CoPt2Cu (P4/mmm); r²SCAN; modulus of rigidity (G): 90.6 GPa; Young's modulus: 239 GPa; Poisson's coefficient ν: 0.32; density ρ: 15.9 g/cm³; bulk modulus B: 222 GPa; Ranganathan–Ostoja-Starzewski anisotropy index: 0.75
SrB2S4 (Cc, monoclinic); r²SCAN; modulus of rigidity (G): 19.7 GPa; Young's modulus: 50.2 GPa; Poisson's coefficient ν: 0.28; density ρ: 2.79 g/cm³; bulk modulus B: 34.5 GPa; Ranganathan–Ostoja-Starzewski anisotropy index: 1.4
BaCoRuP2 (I-4m2, tetragonal); r²SCAN; modulus of rigidity (G): 59.9 GPa; Young's modulus: 150 GPa; Poisson's coefficient ν: 0.25; density ρ: 6.34 g/cm³; bulk modulus B: 97.4 GPa; Ranganathan–Ostoja-Starzewski anisotropy index: 0.70
KMgAs (P4/nmm, tetragonal); r2SCAN+rVV10; modulus of rigidity (G): 20.4 GPa; Young's modulus: 50.6 GPa; Poisson's coefficient ν: 0.24; density ρ: 2.91 g/cm³; bulk modulus B: 31.8 GPa; Ranganathan–Ostoja-Starzewski anisotropy index: 0.83
BaGeSe2 (Pmc2_1, orthorhombic); r2SCAN+rVV10; modulus of rigidity (G): 23.0 GPa; Young's modulus: 57.7 GPa; Poisson's coefficient ν: 0.25; density ρ: 5.31 g/cm³; bulk modulus B: 39.0 GPa; Ranganathan–Ostoja-Starzewski anisotropy index: 0.43
Ir2PdZn9 (P4/mmm, tetragonal); r²SCAN; modulus of rigidity (G): 52.8 GPa; Young's modulus: 142 GPa; Poisson's coefficient ν: 0.34; density ρ: 10.9 g/cm³; bulk modulus B: 153 GPa; Ranganathan–Ostoja-Starzewski anisotropy index: 1.1
Mg4Rh7Ge6 (Im-3m, cubic); r²SCAN; modulus of rigidity (G): 59.4 GPa; Young's modulus: 157 GPa; Poisson's coefficient ν: 0.32; density ρ: 7.91 g/cm³; bulk modulus B: 146 GPa; Ranganathan–Ostoja-Starzewski anisotropy index: 0.02
Y4PtCu3 (Pmm2, orthorhombic); r²SCAN; modulus of rigidity (G): 23.0 GPa; Young's modulus: 62.8 GPa; Poisson's coefficient ν: 0.37; density ρ: 7.08 g/cm³; bulk modulus B: 78.8 GPa; Ranganathan–Ostoja-Starzewski anisotropy index: 0.67